NiMn7(PO4)12 (space group P1) by r2SCAN+U -> net moment 0.07 μB per atom
Sr2Cu(HSeO3)2(SeO3)2 (space group P-1) by r²SCAN -> net moment 0.00 μB per atom